DFT results

- HgW2S4 [P-6m2, No. 187]: r2SCAN+rVV10 highest hole effective mass in any crystal direction 0.95 m_0, energy separation to the next band at the valence band maximum 0.28 eV, minimum energy separation to the next conduction band for states near the CBM 0.13 eV, smallest direct gap between the top two valence bands near the band edge 0.16 eV
- Pd3PtAl3Si [R3, No. 146]: PBEsol temperature coefficient of the phonon-limited resistivity at 300 K 0.37 % per K
- RuRh3As12 [R-3, No. 148]: a learned potential, at 300 K with vibrations, on a structure that the potential relaxed and DFT didn't V(300 K) from an ML potential including phonons 18.87 Å3/atom
- B1 LiCl: r²SCAN calculated density 2.11 g/cc, energy relative to competing phases -1030 meV/atom, crystal binding energy relative to isolated atoms 3.51 eV atom⁻¹ [lab value: density 2.068 g/cm³ (rock salt, 295 K, X-ray density), cohesive energy 3.58 eV per atom (NaCl type)]
- ThNb2Si2C [P4/mmm]: r2SCAN+rVV10 magnetic moment 0.00 μ_B/atom
- PrNi2Ge2 [I4/mmm, No. 139]: r2SCAN, quasi-harmonic to first order r2SCAN-calculated average linear thermal expansivity at T = 300 K 12.5 10⁻⁶/K, r²SCAN mean coefficient of linear thermal expansion (CLTE) between 300 and 1000 K 13.0 10⁻⁶/K, thermodynamic Gruneisen parameter γth at T = 300 K from the r2SCAN meta-GGA 1.84, αV BT (300 K, r²SCAN) 4.34 MPa/K
- Zr3Ta2Al3B [P63/mcm, No. 193]: r²SCAN heat of formation -0.49 eV atom⁻¹
- K2(ClF4)(HF2) [P21/c, No. 14]: HSE06 magnetic moment 0.00 μ_B/atom
- rhombohedral CsGeBr3 [R3m], gap: G0W0, wavelength: 1550, thickness: 500: r2SCAN+rVV10 with independent particles and G0W0's gap polarization-dependent absorption edge shift 0.13 eV, α(1550 nm) 0.00 per μm, theoretical maximum solar cell efficiency for a film 500 nm thick 16.6 %, ion-clamped dielectric constant within the independent-particle approximation (IPA) 4.64
- Mo2SbS2 [P21/m, No. 11]: r²SCAN mean interband contribution to Im ε between 800 and 2500 nm 9.6, ⟨σ_abs⟩/V over the 700–1350 nm band for a small sphere in H₂O 4.5 μm² per μm³, ⟨σ_abs⟩/V over the 400–700 nm band for a small sphere in H₂O 6.9 μm² per μm³
- KNa2H3 [C2/m, No. 12]: r2SCAN+rVV10 heat of formation -0.27 eV atom⁻¹
- CaPd2P2 [I4/mmm]: r2SCAN, from the Fermi surface average unscreened plasma frequency 5.10 eV
- Li3NiUO5 [Cm, No. 8]: r²SCAN magnetic moment 0.00 μ_B/atom
- CaSnS2 [I41/amd, No. 141]: r²SCAN DOS effective mass of electrons mde 0.81 m_0, minimum directional electron effective mass 0.17 m_0, effective electron mass mn* in the direction of largest mass 1.20 m_0, energy separation to the next conduction band at the CBM 0.00 eV, valence-band DOS effective mass 1.09 m_0, smallest principal effective mass of holes 0.10 m_0
- LiNi3O4 [Cmmm, No. 65]: PBEsol, harmonic softest optical mode frequency at q = 0 in GGA-PBEsol (negative if unstable) 164 cm-1, ω_max(Γ) (PBEsol, no NAC) 510 cm-1, minimum phonon wavenumber over wave vectors that double the unit cell (DFT-PBEsol, negative when imaginary) 87 cm-1, PBEsol minimum phonon frequency ω_min (negative if imaginary, otherwise set to 0) 0 cm-1, upper edge of the PBEsol phonon spectrum 530 cm-1, mean vibrational frequency calculated with the PBEsol functional 306 cm-1
- CaPtSi3 [I4mm, No. 107]: r²SCAN heat of formation -0.68 eV atom⁻¹
- Li2PtN2 [P-3m1]: r2SCAN+rVV10 calculated density 8.69 g/cc, energy relative to competing phases 283 meV/atom, crystal binding energy relative to isolated atoms 3.95 eV atom⁻¹
- Rh2S3 [R-3, No. 148], temperature: 300: Boltzmann equation in PET-MAD, on a structure that the potential relaxed and DFT didn't mean phonon thermal conductivity κph at 300 K from the Peierls-Boltzmann equation with a learned interatomic potential 6.31 W/(m·K), phonon thermal conductivity in the direction of highest conductivity at 300 K from Boltzmann transport calculations with an ML potential 8.09 W/(m·K), lowest directional lattice thermal conductivity at 300 K from the Boltzmann transport equation with a machine-learning interatomic potential 2.74 W/(m·K), ratio of maximum to minimum directional lattice thermal conductivity at 300 K from the Boltzmann transport equation with a machine learning interatomic potential 2.95, isotopically pure mean κL at 300 K (MLIP, BTE) 6.32 W/(m·K), average phonon linewidth as a percentage of frequency at 300 K from a BTE calculation with a machine learning potential (MLP) 1.4 %
- BaTiSi2O7 [P4bm, No. 100]: r²SCAN heat of formation -3.22 eV atom⁻¹
- GeSiAs2 [P63/mmc]: r2SCAN+rVV10 DOS effective mass of electrons mde 0.583 m_0, minimum directional electron effective mass 0.255 m_0, effective electron mass mn* in the direction of largest mass 0.271 m_0, energy separation to the next conduction band at the CBM 0.31 eV, valence-band DOS effective mass 0.372 m_0, smallest principal effective mass of holes 0.108 m_0
- LiGaSiTe4 [I-4, No. 82]: HSE06 volume per atom 32.0 Å3/atom
- ordered Sn0.5Si0.5O2 [Cmmm, No. 65]: HSE06 computed smallest direct gap 4.15 eV
- RuPtIn2Sn2 [R-3m, No. 166]: r²SCAN highest zone-centre vibrational wavenumber excluding the longitudinal-optical (LO) shift 178 cm-1
- Al7Si2N9 [Pnma, No. 62]: r²SCAN magnetic moment 0.00 μ_B/atom